- d-type potassium copper trifluoride: DFT (r2SCAN) mean on site force constant (K) 38 N/m, mean on site force constant (Cu) 246 N/m, mean on site force constant (F) 92 N/m
- LaBiO2Se (space group P21/m): DFT (r2SCAN) mean on site force constant (La) 175 N/m, mean on site force constant (Bi) 148 N/m, mean on site force constant (O) 126 N/m, mean on site force constant (Se) 61 N/m
- Na6ZnSn2 (space group C2/m): DFT (r2SCAN) mean on site force constant (Na) 24 N/m, mean on site force constant (Zn) 70 N/m, mean on site force constant (Sn) 65 N/m
- LaZrF7 (space group P21): DFT (r2SCAN) mean on site force constant (La) 228 N/m, mean on site force constant (Zr) 471 N/m, mean on site force constant (F) 104 N/m
- laitakarite (Bi4Se3) (space group R-3m): r²SCAN+rVV10 mean on site force constant (Bi) 85 N/m, mean on site force constant (Se) 64 N/m
- orthorhombic digallium triselenide: r²SCAN+rVV10 mean on site force constant (Ga) 157 N/m, mean on site force constant (Se) 134 N/m
- ZnNiMnF6 (space group P-31c): r²SCAN+U mean on site force constant (Zn) 184 N/m, mean on site force constant (Ni) 245 N/m, mean on site force constant (Mn) 143 N/m, mean on site force constant (F) 110 N/m
- Y3VO6 (space group R-3): r²SCAN+U mean on site force constant (Y) 255 N/m, mean on site force constant (V) 284 N/m, mean on site force constant (O) 168 N/m
- Mo3B2 (space group P4/mbm): DFT (r2SCAN) mean on site force constant (Mo) 247 N/m, mean on site force constant (B) 178 N/m
- LaCoN3 (space group P-1): DFT (r2SCAN) mean on site force constant (La) 132 N/m, mean on site force constant (Co) 372 N/m, mean on site force constant (N) 433 N/m
- lithium triniobate (LiNb3O8) (space group P21/c): DFT (r2SCAN) mean on site force constant (Li) 33 N/m, mean on site force constant (Nb) 500 N/m, mean on site force constant (O) 224 N/m
- Cs2SnS3 (space group C2/m): r²SCAN+rVV10 mean on site force constant (Cs) 26 N/m, mean on site force constant (Sn) 246 N/m, mean on site force constant (S) 101 N/m
- vacancy-ordered double perovskite rubidium hexabromopalladate(IV): r²SCAN+rVV10 mean on site force constant (Rb) 21 N/m, mean on site force constant (Pd) 287 N/m, mean on site force constant (Br) 67 N/m
- MgSeO3·2H2O (space group P21/c): DFT (r2SCAN) mean on site force constant (Mg) 168 N/m, mean on site force constant (H) 258 N/m, mean on site force constant (Se) 583 N/m, mean on site force constant (O) 368 N/m
- ordered Mg0.25Cd0.5Zn0.25Se (space group I-4): r²SCAN+rVV10 mean on site force constant (Mg) 102 N/m, mean on site force constant (Cd) 91 N/m, mean on site force constant (Zn) 96 N/m, mean on site force constant (Se) 123 N/m
- Mg4TeSe2S (space group P-4m2): r²SCAN+rVV10 mean on site force constant (Mg) 96 N/m, mean on site force constant (Te) 107 N/m, mean on site force constant (Se) 110 N/m, mean on site force constant (S) 114 N/m